With r²SCAN+rVV10, we obtain for Hg2As3Br [#15] a square root of the a-axis mean-square displacement of Br at 298 K of 0.127 Å, an rms vibrational amplitude of Br in the b direction at 298 K of 0.123 Å and a 298 K rms displacement ⟨u_c²⟩^(1/2) of bromine atoms of 0.182 Å.
With HSE06 with spin–orbit coupling, we obtain for electrons in Sr3Ga2O6 [I4/mmm] a S (300 K, doping 1e+18 cm⁻³) of -388 uV/K, a S (300 K, doping 1e+19 cm⁻³) of -200 uV/K and a S (300 K, doping 1e+20 cm⁻³) of -67 uV/K.